Calculations on Sc6GeP2Se3 (C2/m, monoclinic) with r2SCAN yield an ωp of 3.84 eV, an rms band velocity at the Fermi level of 5.82 ×10⁵ m/s, an interconnect figure of merit ρλ of 20.2 ×10⁻¹⁶ Ω m², a min. plasma freq. of 3.29 eV, a Drude plasma energy (maximum over directions) of 4.17 eV and a ρλ along the most favorable axis of 17.1 ×10⁻¹⁶ Ω m².
Calculations on Fe19GaN5 (P4/m, tetragonal) with r2SCAN yield an ωp of 2.63 eV, an rms band velocity at the Fermi level of 2.37 ×10⁵ m/s, an interconnect figure of merit ρλ of 20.9 ×10⁻¹⁶ Ω m², a min. plasma freq. of 2.44 eV, a Drude plasma energy (maximum over directions) of 2.96 eV and a ρλ along the most favorable axis of 15.0 ×10⁻¹⁶ Ω m².